Simulation summary

* Al8SbAs7 [F-43m, no. 216], W_Al, ordered alloy, 16e site, 3 As + 1 Sb neighbours at a mean 2.49 Å: DD-RSH-CAM emission linewidth at room temperature for hole capture by the 0 charge state 0.26 eV
* zircon (ZrSiO4), Ta_Si: DD-RSH-CAM (remark: this method missed its lab check on levels) emission linewidth at room temperature for hole capture by the 0 charge state 0.80 eV